Calculated properties

* Σ49 (853)[-111] symmetric tilt grain boundary in bcc Ta: r2SCAN shortest Ta-Ta distance 2.61 Å